Calculated properties

Compound & Symmetry & Case & Method & Remark & Result \\
\hline
molybdenum sulfide Mo15S19 & P6_3/m & dilute substitutional Y on the Mo site & r²SCAN & with a chemical potential of 0.0 eV for the replaced atom & heat of solution with respect to the pure elemental solute -2.84 eV \\
gadolinium silver silicide GdAgSi & P-62m & (10-10) face, outermost layer GdAgSi, subsurface Ag and, on the other side, outermost layer Ag, subsurface Si & r²SCAN & - & average surface formation energy 1.44 J/m^2; mean direction-averaged surface stress (tensile positive) 0.7 N/m \\
TiFeRuSi & F-43m & Ge on Si's site, in the growth that favours it most & r²SCAN with HSE06 band edges & - & formation energy in the 0 charge state with the Fermi level at the valence band maximum 0.35 eV \\
ThTi2O6 & C2/c & (31-1) surface, ending in 2 O over O & r²SCAN & - & change in distance of the outermost O atoms from the slab midplane on relaxation 0.00 Å \\
hafnium zinc nitride Hf3Zn3N & Fd-3m & (100) face, outermost layer Hf, subsurface 2 Zn & r²SCAN & - & electron work function 3.9 eV \\
Mg3WN4 & Pmn21 & Al on Mg's site, site 4b at 0.25 0.33 0.5 & r²SCAN with HSE06 band edges & further charges may be stable & emission bandwidth at 300 K for hole capture by a center of charge 0 0.63 eV \\
HfO2 (hafnium oxide) & Pca2_1 & substitutional Sr on the Hf site complexed with substitutional Mg on the Hf site & HSE06 & the host may rearrange around Mg_Hf–Sr_Hf(0); the host may rearrange around Mg_Hf–Sr_Hf(-2) & (0/2−) CTL above the VBM 1.45 eV; (0/2−) CTL below the CBM 4.63 eV \\
CaH2P2O7 (calcium acid pyrophosphate) & C2/c & substitutional F on the O site, 8f site at (0.09, 0.24, 0.6), most favorable growth conditions for the defect & r²SCAN with HSE06 band edges & - & formation energy in the +1 charge state with the Fermi level at the valence band maximum -2.52 eV; formation energy in the 0 charge state with the Fermi level at the valence band maximum 2.91 eV; formation energy in the -1 charge state with the Fermi level at the valence band maximum 7.06 eV \\
Mg3BN3 (magnesium boron nitride) & P4/mmm & substitutional Si on the B site & r²SCAN with HSE06 band edges & further charges may be stable & unpaired electron number in the q = -1 state 0.00; unpaired electron number in the q = -2 state 1 \\
beta-Si3N4 & P63/m & Mg on Si's site next to O on N's site & HSE06 & the host may rearrange around Mg_Si–O_N(-3); the host may rearrange around O_N(-3); some electrons of O_N(-3) may be the host's own & E_bind (Fermi energy at the conduction band edge, positive = bound) -1.69 eV \\
titanium vanadium oxide TiV3O9 & Cc & - & r²SCAN+U & - & V/N 15 Å³ per atom \\
copper titanium telluride Cu2TiTe3 & C2/m & substitutional Eu on the Cu site, Wyckoff position 4i (0.29, 0, 0.57), at the chemical potential limit that most favours the defect & r²SCAN with HSE06 band edges & further charges may be stable & defect formation energy E^f for a mid-gap Fermi level 1.86 eV \\